First-principles data

CaPtSiGe2 (100) surface (I4mm, tetragonal), 13.1 Å film by r2SCAN+SOC => work function φ 4.17 eV